{"compound": "Al(100) surface carrying 9.4 adsorbed fluorine atoms per nm², with no termination before adsorption", "system": "in-plane supercell area: 1.27 nm2", "method": "r²SCAN+rVV10", "remark": "a rebuilt layer, which a real surface needn't reach; from a provisional projection", "⟨ICOHP⟩ of intact Al–Al back bonds prior to surface modification (lifted surface Al bearing 5 added F) [eV]": -2.57, "average back-bond ICOHP after modification (intact bonds to Al only, lifted surface Al coordinated to 5 added F) [eV]": -0.62}
{"compound": "Cl-covered RuAl(110) at a coverage of 8.0 Cl atoms/nm², starting from the clean surface", "system": "in-plane supercell area: 1.00 nm2", "method": "r²SCAN+rVV10", "remark": "from a provisional projection; r2SCAN+rVV10's magnetism here may be an artefact", "mean ICOHP of the intact Ru–Al back bonds before modification, for surface Ru bonded to 2 Cl of the added atoms [eV]": -1.94, "post-modification mean ICOHP of surviving back bonds to Al at surface Ru bonded to 2 added Cl [eV]": -1.67}
{"compound": "surface of amorphous Al₂O₃, initially clean, with HF adsorbed at an areal density of 14.4 nm⁻²", "system": "in-plane supercell area: 1.11 nm2", "method": "r²SCAN+rVV10", "remark": "a rebuilt layer, which a real surface needn't reach; from a provisional projection; one patch of a glass that a learned potential made; the slab may be too thin", "mean pre-modification ICOHP of the unbroken back bonds to Al for a lifted surface O atom that binds 2 added H [eV]": -7.42, "mean ICOHP per surviving O–Al back bond on the modified surface (lifted surface O bonded to 2 of the added H atoms) [eV]": -4.52}